Calculated properties

When cubic Ba₂GaNbO₆ in Fm3̄m is calculated with MACE-MPA-0+D3(BJ) (machine-learned potential), the bulk modulus is 152 GPa.
We ran PET-OMAD-S (machine-learned potential) on trigonal Cd₅HgZn₂S₈ in P3m1 and found that its bulk modulus is 62 GPa.
When orthorhombic Mg₂La₃ScZr₂O₂ in Fmmm is calculated with PBEsol, the bulk modulus is 79 GPa.
We ran PET-MAD-S 1.6 (machine-learned potential) on rhombohedral Mg₃Hg₂Te₅ in R3m and found that its bulk modulus is 37 GPa.
We ran PBEsol on trigonal Ta₂Nb₃HfC₆ in P3m1 and found that its bulk modulus is 316 GPa.
When orthorhombic CoAl₂ in Cmcm is calculated with PBEsol, the bulk modulus is 149 GPa.
We ran PBEsol on tetragonal Ta₃Nb₂ in I4/mmm and found that its bulk modulus is 197 GPa.
When HfV2TaC4 in Pmm2 is calculated with PBEsol, the bulk modulus is 299 GPa.